vdW-DF-C09 predicts that Cd4Mg2TeSe5 in P1 (remark: doubtful: it includes the strain energy of another functional's geometry) has a ΔE_mix vs. Cc MgCd2Te3 and Cc MgCd2Se3 of 10.71 meV per atom.